orthorhombic ordered In0.8Ga0.2As0.6Sb0.4 in #44 / hybrid DFT (HSE06) / electronic DOS in a window of about ±0.2 eV centered on the Fermi energy: 0.436 states/eV per atom
tetragonal Sn3AgAu4Sr2 in #115, +1% equibiaxial strain in (001) / v2-sregTM / electronic DOS in a window of about ±0.2 eV centered on the Fermi energy: 0.357 states/eV per atom
monoclinic SnAg2SbTe4 in #10 / LDA (VWN) / electronic DOS in a window of about ±0.2 eV centered on the Fermi energy: 0.286 states/eV per atom
orthorhombic NbTiSi4 in #22, -2.4% [010] uniaxial strain / SCAN / electronic DOS in a window of about ±0.2 eV centered on the Fermi energy: 0.242 states/eV per atom
cubic AgPt4U in #216 / MS1 (remark: doubtful: the cells may be in different spin or electronic states, so their differences needn't come from the stated change) / electronic DOS in a window of about ±0.2 eV centered on the Fermi energy: 0.985 states/eV per atom
hexagonal close-packed ruthenium metal, +0.8% equibiaxial strain in (0001) / DFT (LDA) / electronic DOS in a window of about ±0.2 eV centered on the Fermi energy: 0.760 states/eV per atom / ⟨v_F⟩: 7.121 10⁵ m/s / strain energy: 3.784 meV per atom / average in-plane stress (tensile positive): 5.707 GPa
tetragonal Ni2CoRu5 in #139, at p = 4 GPa / DFT-PBEsol / electronic DOS in a window of about ±0.2 eV centered on the Fermi energy: 1.133 states/eV per atom / near-E_F spin polarization: -4.04 % / maximum atom-resolved spin moment: 1.230 Bohr magnetons
hexagonal TlFe3Ge2 in #191 / DFT-PBEsol (remark: not the ground state) / electronic DOS in a window of about ±0.2 eV centered on the Fermi energy: 0.745 states/eV per atom / near-E_F spin polarization: -51.49 % / maximum atom-resolved spin moment: 1.504 Bohr magnetons / magnetocrystalline anisotropy energy per unit volume (positive values favor an easy axis): -1.910 MJ/m³
Sn2HgSeTe2 in I4/mmm / optB88-vdW+U / electronic DOS in a window of about ±0.2 eV centered on the Fermi energy: 0.299 states/eV per atom
orthorhombic AgTeS2 in #31, +2% equibiaxial strain in (010) / HISS+SOC / electronic DOS in a window of about ±0.2 eV centered on the Fermi energy: 0.124 states/eV per atom
orthorhombic Cu2Co5 in #71 / DFT (r2SCAN) / electronic DOS in a window of about ±0.2 eV centered on the Fermi energy: 0.733 states/eV per atom / near-E_F spin polarization: -62.53 % / maximum atom-resolved spin moment: 1.947 Bohr magnetons
tetragonal CoTaHfSi2 in #119 / MS0 / electronic DOS in a window of about ±0.2 eV centered on the Fermi energy: 0.457 states/eV per atom / near-E_F spin polarization: -0.45 % / maximum atom-resolved spin moment: 1.428 Bohr magnetons
Fe3Si in Fm-3m / r2SCAN+SOC / electronic DOS in a window of about ±0.2 eV centered on the Fermi energy: 0.699 states/eV per atom / maximum atom-resolved spin moment: 2.583 Bohr magnetons / maximum absolute local orbital moment: 0.039 Bohr magnetons; vs lab value: ordered moment 2.15 μB (Cu2MnAl type, for Fe, Fe II site)
BaInO3 in Pm-3m / DFT (LDA) / electronic DOS in a window of about ±0.2 eV centered on the Fermi energy: 0.884 states/eV per atom / G_VRH: 57.80 GPa / VRH-averaged elastic modulus E: 150.5 GPa / stiffness matrix element C11: 241.6 GPa / stiffness matrix element C12: 69.03 GPa / stiffness matrix element C44: 43.98 GPa
rhombohedral Pt3Te2 in #155, +1.5% equibiaxial strain in (11-20) / N12-SX / electronic DOS in a window of about ±0.2 eV centered on the Fermi energy: 0.253 states/eV per atom
tetragonal Ga2Cu2Eu in #129 / DFT (r2SCAN) / electronic DOS in a window of about ±0.2 eV centered on the Fermi energy: 1.069 states/eV per atom / near-E_F spin polarization: 53.56 % / maximum atom-resolved spin moment: 6.803 Bohr magnetons